formula; space group; system; method; remark; result; measured
Ag; -; -; PBEsol; -; "mean density of states in a window of roughly ±0.2 eV centred on E_F 0.263 states/eV per atom; average Fermi velocity 14.21 10⁵ m/s; Voigt–Reuss–Hill shear modulus 35.14 GPa; aggregate Young's modulus Y (VRH) 95.93 GPa; c11 143.4 GPa; c12 106.1 GPa"; shear modulus = 30.3 GPa (293 K, isotropic aggregate), Young's modulus = 76 GPa (fcc), C11 = 124 GPa (single crystal, 300 K), C12 = 92 GPa (cubic, single crystal, 298 K, adiabatic)
BaFe2PbO6; P4/mmm; -; PBEsol; doubtful; "mean density of states in a window of roughly ±0.2 eV centred on E_F 0.245 states/eV per atom; degree of spin polarisation around E_F -11.26 %"; -
Cr3Ge; Cmmm; -; PBE; -; "mean density of states in a window of roughly ±0.2 eV centred on E_F 0.911 states/eV per atom; average Fermi velocity 3.048 10⁵ m/s; E − E(Pm-3m) 51.15 meV/atom"; -
WRuN2; P3m1; -; LDA; -; mean density of states in a window of roughly ±0.2 eV centred on E_F 0.563 states/eV per atom; -
V2MoS6; -; sheet, on the lattice of W2MoS6; PBEsol; -; mean density of states in a window of roughly ±0.2 eV centred on E_F 0.430 states/eV per atom; -
HfVS4; Cmmm; -; WC; -; "mean density of states in a window of roughly ±0.2 eV centred on E_F 0.605 states/eV per atom; degree of spin polarisation around E_F 88.02 %; maximum atom-resolved spin moment 1.102 μB"; -
rutile VO2; P42/mnm; -; r2SCAN; -; "mean density of states in a window of roughly ±0.2 eV centred on E_F 0.460 states/eV per atom; degree of spin polarisation around E_F 100 %; maximum atom-resolved spin moment 1.127 μB"; -
fluorite-type LuH2; -; -; PBE; -; "mean density of states in a window of roughly ±0.2 eV centred on E_F 0.193 states/eV per atom; average Fermi velocity 7.246 10⁵ m/s; Voigt–Reuss–Hill shear modulus 61.88 GPa; aggregate Young's modulus Y (VRH) 151.6 GPa; c11 149.3 GPa; c12 63.18 GPa"; -
AuIn2; C2/m; on the lattice of CuIn2; PBEsol; -; "mean density of states in a window of roughly ±0.2 eV centred on E_F 0.293 states/eV per atom; average Fermi velocity 11.35 10⁵ m/s"; -
HfCoSi; F-43m; -1.5% biaxial strain in the (110) plane; PBEsol; -; "mean density of states in a window of roughly ±0.2 eV centred on E_F 1.484 states/eV per atom; average Fermi velocity 1.689 10⁵ m/s; degree of spin polarisation around E_F -20.43 %; maximum atom-resolved spin moment 0.368 μB; E_strained − E_unstrained 5.224 meV/atom; average in-plane stress (tensile positive) -3.518 GPa"; -
Na2ZnGe; Cmcm; +3.6% shear strain between [010] and [100]; PBE; doubtful; mean density of states in a window of roughly ±0.2 eV centred on E_F 0.084 states/eV per atom; -
PbZn4Se5; I4/mmm; at 3 GPa; PBE; doubtful; mean density of states in a window of roughly ±0.2 eV centred on E_F 0.167 states/eV per atom; -
Te; C2/m; -; PW91; doubtful; mean density of states in a window of roughly ±0.2 eV centred on E_F 0.261 states/eV per atom; -
AlZn; P-6m2; -; PBEsol; -; "mean density of states in a window of roughly ±0.2 eV centred on E_F 0.352 states/eV per atom; average Fermi velocity 14.68 10⁵ m/s"; -
CoAg2Cu; Pmm2; -; MS2; -; "mean density of states in a window of roughly ±0.2 eV centred on E_F 0.357 states/eV per atom; average Fermi velocity 6.154 10⁵ m/s; degree of spin polarisation around E_F -23.77 %; maximum atom-resolved spin moment 2.015 μB"; -
CaRuO3; I4/mcm; -; LDA; -; "mean density of states in a window of roughly ±0.2 eV centred on E_F 0.767 states/eV per atom; degree of spin polarisation around E_F -19.16 %; maximum atom-resolved spin moment 0.667 μB"; -